Simulation summary

According to PBEsol, CoNiPtSi6 (Imm2, orthorhombic) has an E_f of -0.52 eV atom⁻¹.